Calculated properties

- yttrium scandium gallium nitride YScGa2N4 (space group P2/m, No. 10), neutral missing Y atom, 32 atoms per supercell: r²SCAN total spin magnetic moment of the cell 3 μ_B, maximum atom-resolved spin moment 0.364 μ_B
- niobium fluoride NbF4 (space group I4/mmm, No. 139), sheet, 1L: r2SCAN+rVV10 ΔHf -3.10 eV per atom
- intermetallic TaCo4Cu (space group F-43m, No. 216), Au incorporated on the Cu sublattice, sublattice concentration 1/4: HSE DOS near EF (about ±0.4 eV) 0.391 states/eV per atom, spin polarization around the Fermi energy -12.23 %, total spin magnetic moment of the cell 25.57 μ_B, maximum atom-resolved spin moment 2.023 μ_B
- As1 C2 In1 V4 (space group P-6m2, No. 187): BEEF-vdW calculated E_gap 0.00 eV
- rubidium lithium tin chloride RbLiSnCl6 (space group P312, No. 149), (11-20) slab, 6.5-Å-thick slab: r²SCAN ionisation energy 7.77 eV
- titanium tungsten oxide TiWO5 (space group Cm, No. 8), (010) slab, 9.4-Å-thick slab: r²SCAN specific surface energy 0.86 J m-2
- As1 P1 Sr2 Zn1 (100) surface (space group Cmc21, No. 36), 6.3-Å-thick slab: r²SCAN electron affinity 3.07 eV
- Nb3VN4 (space group P3m1), (11-20) surface, 6.2 Å film: r2SCAN+SOC (remark: doubtful: it includes the strain energy of another functional's geometry) specific surface energy 1.44 J m-2